{"compound": "Si₀.₅Ge₀.₅(100)-2×1 with 1 ML of Cl (one on every dimer atom)", "system": "surface Si atom (bonded to Cl and 2 Ge, and to Cl of the adsorbate; 1.1 Å below the adsorbate-free surface's top heavy atom) beside reacted Cl2 (split into 2 × Cl (on Si)), adsorbed at a surface density of 0.82 × 10¹⁴ per cm²", "method": "r2SCAN+rVV10", "remark": "one random arrangement of the alloy; other products may be lower", "length of the Si–Cl bond [Å]": 2.05, "shortest Si–Ge bond length [Å]": 2.39, "longest Si-Ge bond distance [Å]": 2.57, "surface–adsorbate Si–Cl bond length [Å]": 2.06}